First-principles data

[DD-r2SCAN] monoclinic HfO2, C dopant on an O site, O sublattice position coordinated by 3 Hf atoms, mean separation 2.08 Å, total spin magnetization 0 μB (charge state +4), 1 μB (charge state +3), metastable state of the +4 defect (remark: it has rearranged away from the named sites; such barriers missed their lab check, and real ones can be far lower): Marcus capture barrier (electron capture at charge +4) = 1.00 eV
[HSE06] Si, substitutional Nb, net spin moment: 0 μB for charge +1, 1 μB for charge 0 (remark: other motions may carry the capture; one vibration describes it poorly; such barriers missed their lab check, and real ones can be far lower): Marcus capture barrier (electron capture at charge +1) = 0.13 eV